First-principles data

Q: What does mBJ give for InAl3N4 (Cm) (-1.5% uniaxial strain along [010])?
A: The m_e* is 0.30 mₑ.

Q: What does PET-OMat-S (machine-learned potential) give for Ag2AuIn (Fm-3m)?
A: The lowest ω_opt(Γ) (< 0 if imaginary) is 83.36 cm-1.

Task: estimate the SevenNet-l3i5 (machine-learned potential) result for NbHfSr2O6 (I4/m).
Answer: lowest ω_opt(Γ) (< 0 if imaginary) -59.24 cm-1

Q: What does HSE06@PBE give for InLiCs2Cl6 (Fm-3m)?
A: The calculated bandgap is 4.09 eV.